First-principles data

Formula & Symmetry & Case & Method & Remark & Effective mass of electrons [m_e] \\
\hline
W$_2$Se$_3$Te & - & isolated sheet & DFT (r2SCAN) & - & 0.35 \\
Cd$_3$F$_2$Cl$_4$ & I4/mmm, no. 139 & - & PBEsol+D3(BJ) & - & 0.31 \\
ScInN$_2$ & C2/m, no. 12 & - & DFT (LDA) & doubtful & 0.63 \\
Ga3AlP4 & Amm2 & - & DFT (LDA) & doubtful & 0.38 \\
Ge$_4$TeSe$_3$ & R3m, no. 160 & - & DFT-PBEsol & doubtful: the gap is so narrow that the bands may be inverted & 0.37 \\
Mg$_2$Cd$_4$ZnHgTe$_8$ & Imm2, no. 44 & - & DFT-PBE & - & 0.06 \\
LiO$_4$I & I4$_1$/a, no. 88 & isolated sheet, 5 layers & DFT (LDA) & - & 0.63 \\
SrMgO$_4$ & P2$_1$/c, no. 14 & - & DFT-PBE & - & 1.19 \\
SnGe$_2$SiO$_8$ & P$\bar{1}$, no. 2 & - & WC & - & 0.22 \\
Zn$_5$SeTe$_4$ & Imm2, no. 44 & - & DFT-PBEsol & - & 0.09 \\
MgBe$_3$O$_4$ & Cm, no. 8 & - & PBEsol+D3(BJ) & - & 0.46 \\
Al$_4$P$_3$As & R3m, no. 160 & - & PBE+D3 & - & 0.33 \\
Ga$_4$TeSe$_3$ & Cm, no. 8 & - & PBE+D3 & - & 0.12 \\
Al$_2$SeS & P6$_3$mc, no. 186 & - & PBE+D3(BJ) & - & 0.49 \\
brucite-type CdH$_2$O$_2$ & - & isolated sheet, 3 layers & r2SCAN+rVV10 & - & 0.32 \\
Al4In2PAs5 & Pm & - & DFT-PBEsol & - & 0.10 \\